DFT results

| crystal | symmetry | case | method | remark | result |
|---|---|---|---|---|---|
| ZrPtSSe3 | P3m1 | - | rVV10 | - | ΔH_f -0.93 eV per atom |
| MoZnSrBaO6 | F-43m | - | PBEsol | - | ΔH_f -2.43 eV per atom |
| In2GaNaCl6 | R-3 | - | evGW@r²SCAN | - | calculated bandgap 5.27 eV |
| RbCsTe2 | Pmc21 | under biaxial strain of +1% in the (001) plane | PET-OMat-S+D3(BJ) (machine-learned potential) | without LO-TO splitting | highest phonon wavenumber at q = 0 (without LO–TO splitting) 158 cm⁻¹ |
| Hf2NbV5S12 | P1 | - | PBEsol | - | mean atomic volume 18.7 Å³ per atom |
| NiCu2In | P4/mmm | - | PBEsol | - | near-Fermi-level density of states (DOS, window half-width ≈ 0.2 eV) 0.479 states/eV per atom; ⟨v_F⟩ 5.969 10⁵ m/s; VRH shear modulus G 51.03 GPa; VRH Young's modulus 137.4 GPa; C11 186.3 GPa; C12 143.8 GPa |
| RhK2O2F | P-3m1 | - | PBEsol | - | ΔH_f -1.61 eV per atom |
| Al6PtGe2 | P-62m | - | PET-OMAD-S (machine-learned potential) | - | lowest zone-center optical phonon frequency (negative if imaginary) 87.22 cm⁻¹ |
| CrWCl6 | R-3 | - | HISS | not the ground state | magnetic moment 0.00 Bohr magnetons per atom |
| ZnMgO2 | R3m | under biaxial strain of -1% in the (0001) plane | PBEsol | - | energy relative to the unstrained structure 2.056 meV atom⁻¹; mean in-plane stress σ_∥ (positive = tensile) -2.605 GPa |
| K3NaMoWO8 | P3m1 | -0.5% uniaxial strain along [11-20] | PBEsol | - | lowest zone-center optical phonon frequency (negative if imaginary) -37.07 cm⁻¹ |
| Ni2Co2Ru | R-3m | under biaxial strain of +1.6% in the (0001) plane | HISS | - | magnetic moment 1.46 Bohr magnetons per atom |
| Al5N3P2 | R3m | - | PBEsol | - | near-Fermi-level density of states (DOS, window half-width ≈ 0.2 eV) 0.123 states/eV per atom |
| Ni2PtCoFe2 | P4mm | - | r2SCAN | - | lowest zone-center optical phonon frequency (negative if imaginary) -91.77 cm⁻¹ |
| Zn6InZr2 | P6/mmm | - | SG4 | - | lowest zone-center optical phonon frequency (negative if imaginary) 80.77 cm⁻¹ |
| GaTlCs2Se6 | Cm | - | PBEsol | - | mean atomic volume 32.2 Å³ per atom |
| Mg2Y | Fd-3m | - | MS2 | - | near-Fermi-level density of states (DOS, window half-width ≈ 0.2 eV) 1.081 states/eV per atom |
| RhFeBaP2 | I-4m2 | - | r2SCAN | - | near-Fermi-level density of states (DOS, window half-width ≈ 0.4 eV) 0.438 states/eV per atom |
| YCu4Zn2 | I4/mmm | +1.5% biaxial strain in the (001) plane | r2SCAN | - | cell length a 6.488 Å; c lattice constant 4.903 Å; calculated density 7.625 g/cm3; avg. NN distance r_NN 2.512 Å; min. Y–1NN distance 2.850 Å; maximum first-shell bond length around yttrium 3.005 Å |
| HfRb2Br6 | I4/m | - | LDA | - | average electronic part of the relative permittivity 3.573; polarization-averaged long-wavelength refractive index 1.890; optical birefringence (extraordinary minus ordinary) -0.002 |
| Cu2HfSTe2 | C2/m | - | HSE06 | - | calculated bandgap 1.02 eV |
| PbTiSe3 | P-1 | - | HSE06 | doubtful | calculated bandgap 0.31 eV |
| ZrSiO4 (zirconium(IV) silicate) | I41/amd | under biaxial strain of +1.5% in the (110) plane | PBEsol | - | energy relative to the unstrained structure 4.777 meV atom⁻¹; mean in-plane stress σ_∥ (positive = tensile) 4.637 GPa |
| TaZrMn4 | F-43m | - | r2SCAN | - | near-Fermi-level density of states (DOS, window half-width ≈ 0.2 eV) 0.560 states/eV per atom; spin polarisation of the electronic states near the Fermi level 55.77 %; largest atomic spin magnetic moment 1.920 Bohr magnetons |